Task: estimate the r²SCAN result for an additional C atom in a-Ru₇₂B₂₈ (in one cell, at the highest saddle of the easiest endless path, with nearby atoms Ru 1.87, Ru 1.91, Ru 1.96, Ru 2.22 Å away) (remark: a learned potential made the glass).
Answer: imaginary mode frequency of C, lowest of three, host atoms frozen 85 cm^-1, rigid-host ν_vib(C) for the middle of the three modes 498 cm^-1 and vibrational frequency ν_max of C (highest of 3 modes, fixed host) 848 cm^-1

Task: estimate the PBEsol on r2SCAN geometries result for indium at the tantalum position in TaSi₂ (tantalum disilicide) [P6₂22, #180] (rich limits set by the pure elements or spontaneous vacancies, ignoring other compounds) (remark: not checked against measurements).
Answer: In impurity formation energy in the Ta-rich limit, referenced to bulk In 4.77 eV and In impurity formation energy in the Si-rich limit, referenced to bulk In 3.02 eV

Task: estimate the HSE06 ΔSCF on r2SCAN+rVV10 geometries result for an O atom (in CHO2; bonded to C, and to Y of the surface) of reacted HCOOH (split into CHO2 (on Y) and H (on O)) on hydroxylated (111) surface of bixbyite-type Y₂O₃ with a bridging OH coverage of 3.1 nm⁻² (coverage 0.52 per nm²) (remark: not checked against measurements; other products may be lower).
Answer: O 1s binding energy shift relative to O bonded to C in gas-phase HCOOH -2.63 eV

Q: What does HSE06 give for silicon at the hafnium position adjacent to silicon at the hafnium position in ordered Hf₀.₅Zr₀.₅O₂ [Pc, #7] (polar orthorhombic phase, Hf and Zr in alternate (001) planes, charge -1, spin 1/2, about C1 symmetry, nucleus: O with 1 Si at 1.67 Å and 2 Zr at 2.19 to 2.38 Å, 2.38 Å from the atom with the most spin) (remark: this charge is never the stable one)?
A: The smallest-magnitude principal value of the ¹⁷O hyperfine tensor is 1.74 MHz, the ¹⁷O HFC principal value Aii (second largest in magnitude) is 2.28 MHz, the ¹⁷O HFC principal value Aii (greatest in magnitude) is -7.67 MHz and the A_iso^core(¹⁷O) is 1.87 MHz.

Q: What does PBE0-D3(BJ)//ωB97X-D3(BJ) give for the gas-phase ligand-exchange reaction PtCl₂(CO)₂ + GeH₄ → PtHCl(CO)₂ + GeH₃Cl (remark: not checked against measurements)?
A: The singlet TS enthalpy at 298 K with respect to the isolated reactants (step 2 of 2) is 93.9 kJ mol⁻¹.

Q: What does transition-state theory on HSE06-D3(BJ)//r2SCAN+rVV10 with a ωB97M-V cluster correction give for the etch step (*Ge)2Ge(OH)2 + H2O(g) + H2O(g) → (*Ge)Ge(OH)3 + *GeH + H2O(g) (H2O breaking the Ge-Ge back bond, with a second H2O as the proton's relay; once the site has reacted with 1 H2O) on H-covered Ge(111) with one adatom bound to each topmost Ge (1.25 nm² cell) (remark: r2SCAN+rVV10 missed its lab check on barriers)?
A: The log10 of the forward rate constant (s⁻¹) at 25 °C, starting from the adsorbed reactant is -20.7, the log10 of the forward rate constant (s⁻¹) at 250 °C, starting from the adsorbed reactant is -6.8 and the log10 of the forward rate constant (s⁻¹) at 600 °C, starting from the adsorbed reactant is 0.7.

Task: estimate the LDA + Landauer transport result for the bcc V(110) / bcc W(110) junction (listed from the bottom up, matched at 9:8 surface cells, strained by up to 0.1%, each crystal's close-packed rows turned from the last one's by 19°) (remark: the same calculation in r2SCAN missed its lab check; an idealized interface; its magnetic state is unsure).
Answer: AR_↑ 2.46 fΩ m² and RA_↓ 2.46 fΩ m²

Q: What does transition-state theory on r2SCAN+rVV10 with PBEsol's prefactor give for a Nb adatom on W(211) (remark: this method missed its lab check on barriers; the program warned about an electronic state; the slab's magnetism may be an artefact)?
A: The single-path hopping rate in the second most favorable direction at 25 °C is 2.7e-38 s⁻¹, the single-path hopping rate in the second most favorable direction at 100 °C is 3.1e-28 s⁻¹, the single-path hopping rate in the second most favorable direction at 250 °C is 9.3e-17 s⁻¹ and the single-path hopping rate in the second most favorable direction at 400 °C is 2.1e-10 s⁻¹.

Task: estimate the HSE06 result for rhenium at the aluminum position in sapphire (alumina) (net spin 3 μB at charge +1 and 2 μB at charge 0) (remark: such values missed their lab check).
Answer: E(q = +1, Req of q = 0) − E(q = +1, Req of q = +1) 1.09 eV, Huang–Rhys factor for lattice relaxation after the charge-state change 0 → +1, evaluated in charge state +1 12, effective vibrational quantum ħΩ at charge +1 along the generalized coordinate Q between charge states +1 and 0 79 meV, E(q = 0, Req of q = +1) − E(q = 0, Req of q = 0) 1.06 eV, Huang–Rhys factor for lattice relaxation after the charge-state change +1 → 0, evaluated in charge state 0 12 and effective vibrational quantum ħΩ at charge 0 along the generalized coordinate Q between charge states +1 and 0 77 meV

Task: estimate the optB88-vdW//rev-vdW-DF2 result for the reaction CCCHCHCO* → CHCHCC* + CO* on Rh(100) (remark: not checked against measurements).
Answer: reaction energy with each species adsorbed separately -0.50 eV

Task: estimate the HSE06 result for Cu on Si's site in Si2N2O [Cmc21] (net spin 3 μB at charge 0 and 2 μB at charge -1) (remark: such values missed their lab check).
Answer: E(q = 0, Req of q = -1) − E(q = 0, Req of q = 0) 0.63 eV, Huang–Rhys factor for lattice relaxation after the charge-state change -1 → 0, evaluated in charge state 0 9.8, effective vibrational quantum ħΩ at charge 0 along the generalized coordinate Q between charge states 0 and -1 49 meV, E(q = -1, Req of q = 0) − E(q = -1, Req of q = -1) 0.79 eV, Huang–Rhys factor for lattice relaxation after the charge-state change 0 → -1, evaluated in charge state -1 12 and effective vibrational quantum ħΩ at charge -1 along the generalized coordinate Q between charge states 0 and -1 55 meV

Q: What does rev-vdW-DF2 give for the reaction Ti(Cp)* → Ti(cyclo[CCHCHCHCH])* + H* on Si/Ti-terminated Ti5Si3(0001)?
A: The TS C···H distance (bond cleavage) is 1.52 Å, the ν‡ (magnitude of the imaginary frequency, fixed slab) is 1203 cm^-1 and the zero-point energy correction to the forward activation energy is -0.18 eV.

Q: What does rev-vdW-DF2 give for NH₂NH* → NH₂* + NH* on Pt(111)?
A: The d(N–N) at the saddle point for the bond being cleaved is 2.36 Å, the ν‡ (magnitude of the imaginary frequency, fixed slab) is 281 cm^-1, the Q_ads^TS (Bader, net) is -0.42 e and the zero-point energy correction to the forward activation energy is -0.17 eV.

Q: What does r2SCAN ΔSCF on r2SCAN+rVV10 geometries give for a Ti atom (in Cl3Ti; bonded to 3 Cl, and to 2 N of the surface) of the adsorbed product of the step TiCl4 → TiCl3* + Cl* on pristine AlN (10-10) facet (coverage 1.08 per nm²) (remark: not checked against measurements; the product may have lower forms; less sure for a transition metal in a compound)?
A: The Ti 2p3/2 BE shift, initial-state part (reference: Ti bonded to 4 Cl in gas-phase TiCl₄) is -1.54 eV.

Task: estimate the BEEF-vdW on rescaled rev-vdW-DF2 geometries result for H substituting for one Mo atom at a depth of 4.4 Å in Mo(110) (H sits at the side of the vacancy, whose formation is included) (remark: the same calculation in rev-vdW-DF2 missed its lab check on pure metals).
Answer: E_sub(H_Mo), references ½ H₂ gas and solid Mo 2.73 eV

Q: What does r²SCAN give for an O atom (bonded to 3 In and 1 Zn at 2.10 to 2.27 Å) in non-crystalline In-Zn oxide of metal composition In:Zn = 2:1 (defect-free, quenched sample 6) (remark: such values missed their lab check; a learned potential made the glass)?
A: The ¹⁷O quadrupolar coupling constant C_Q is 1.95 MHz and the electric field gradient asymmetry parameter is 0.66.